tetragonal Sc2Cu2In (P4/mbm), (100) slab, d_slab = 7.1 Å by DFT-PBEsol → surface formation energy 1.65 J m⁻²
monoclinic Ag2SO3 (P21/c), (001) slab, d_slab = 14.1 Å by rVV10 (remark: doubtful: it includes the strain energy of another functional's geometry) → surface formation energy 0.49 J m⁻²
AgSn5 (Cmmm), (100) surface, 10.0 Å film by DFT (r2SCAN) → surface formation energy 0.22 J m⁻²
orthorhombic Pd7SnP2 (Fmmm), (110) slab, d_slab = 4.0 Å by hybrid DFT (HSE06) (remark: doubtful: it includes the strain energy of another functional's geometry) → surface formation energy 1.10 J m⁻²
B2PSb (R3m), (11-20) surface, 3.5 Å film by DFT-PBEsol → surface formation energy 0.97 J m⁻²
orthorhombic HgZnS2 (Pmc21), (010) slab, d_slab = 13.8 Å by DFT (r2SCAN) → surface formation energy 0.26 J m⁻²
Sc2Ti2Ge2N (I4/mmm), (100) surface, 10.0 Å film by DFT (LDA) (remark: doubtful: it includes the strain energy of another functional's geometry) → surface formation energy 1.93 J m⁻²
tetragonal Fe3CoNi (P4mm), (110) slab, d_slab = 3.5 Å by DFT-PBEsol → surface formation energy 2.73 J m⁻²
rhombohedral RhCo4 (R-3m), (10-11) slab, d_slab = 4.4 Å by PET-OMat-S (machine-learned potential) → surface formation energy 2.35 J m⁻²
tetragonal Hf2FePtSb2 (I-42d), (110) slab, d_slab = 8.8 Å by PET-OMat-S (machine-learned potential) → surface formation energy 1.42 J m⁻²
Pt2Pd7 (P-62m), (10-10) surface, 6.6 Å film by PET-OMAD-S (machine-learned potential) → surface formation energy 1.62 J m⁻²
orthorhombic BaCu2P4 (Fddd), (010) slab, d_slab = 12.6 Å by HSE12s (remark: doubtful: it includes the strain energy of another functional's geometry) → surface formation energy 0.72 J m⁻²
tetragonal Y5PdIn4 (P4/mmm), (110) slab, d_slab = 5.0 Å by PET-OMAD-S (machine-learned potential) → surface formation energy 0.87 J m⁻²
orthorhombic CoNi3Al3 (Imm2), (100) slab, d_slab = 5.3 Å by r2SCAN+rVV10 (remark: doubtful: it includes the strain energy of another functional's geometry) → surface formation energy 2.23 J m⁻²
K5H4F (Immm), (100) surface, 7.8 Å film by HISS (remark: doubtful: it includes the strain energy of another functional's geometry) → surface formation energy 0.33 J m⁻²
VCoGe (Pnma), (010) surface, 5.5 Å film by r2SCAN+rVV10 (remark: doubtful: it includes the strain energy of another functional's geometry) → surface formation energy 2.42 J m⁻²